{"compound": "ScWO4(010) slab", "space_group": "Cmmm", "system": "outermost layer O, subsurface ScWO2", "method": "r²SCAN+U", "calculated E_g(surface) [eV]": 0.79}
{"compound": "melilite-type strontium zinc silicate(100) slab", "system": "outermost layer O, subsurface Sr", "method": "r²SCAN", "calculated E_g(surface) [eV]": 3.71}
{"compound": "ordered Mg0.5Hg0.5Te(11-20) slab", "space_group": "R3m", "system": "outermost layer MgHgTe2, subsurface MgHgTe2", "method": "r²SCAN+rVV10", "calculated E_g(surface) [eV]": 0.63}
{"compound": "CaTe2O5(010) slab", "space_group": "P21/c", "system": "outermost layer O (out of TeO), subsurface Ca, Te, Te (out of TeO) and O", "method": "r²SCAN", "calculated E_g(surface) [eV]": 3.89}
{"compound": "BaSr3Ti4O12(101) slab", "space_group": "P4/mmm", "system": "outermost layer a half-occupied layer of BaO, subsurface TiO2", "method": "r²SCAN", "calculated E_g(surface) [eV]": 2.22}
{"compound": "Ce2NCl3(010) slab", "space_group": "Ibam", "system": "outermost layer Cl, subsurface Ce", "method": "r²SCAN+U", "calculated E_g(surface) [eV]": 1.96}
{"compound": "zirconium trisulfide(130) slab", "space_group": "Cmcm", "system": "outermost layer S, subsurface S (out of ZrS), Zr (out of ZrS), S and S", "method": "r²SCAN+rVV10", "calculated E_g(surface) [eV]": 1.26}
{"compound": "BiF3", "space_group": "P-3c1", "system": "(10-10) surface, ending in F over BiF, F, F and BiF", "method": "r²SCAN", "calculated E_g(surface) [eV]": 5.42}